Calculated properties

Task: estimate the HSE06 result for the (101) rutile MoO2 surface (t_film = 10.4 Å).
Answer: density of states N(E) averaged over approximately E_F ± 0.2 eV 0.070 states/eV per atom and spin polarisation in the vicinity of the Fermi level 100 %

Q: What does LDA give for the (010) monoclinic LaCoC surface in No. 14 (t_film = 6.2 Å)?
A: The CBM depth below vacuum is 2.59 eV.